First-principles data

Ba4RhP in C2/m, +1.6% biaxial strain in the (001) plane by PBEsol -> volume 46 Å³/atom
La₃Y₃P₂As₄ in C2, monoclinic, [010] axis strained uniaxially by -1.5% by v2-sregTM -> density of states within about 0.4 eV of the Fermi level 0.119 states/eV per atom